Simulation summary

[LAK on r²SCAN geometries] amorphous InGaZnO4 (cooled at 270 K/ps), O atom (bonded to 2 Ga and 1 Zn; 3.11 Å from the defect) at an O vacancy holding one H (charge +1; as H on metal; the missing O was bonded to 2 In and 2 Zn; nearest metals Zn at 1.8 Å, Zn at 1.8 Å, In at 2.6 Å, In at 2.7 Å and Ga at 2.8 Å) (remark: such values missed their lab check; a learned potential made the glass): ¹⁷O C_Q = 4.14 MHz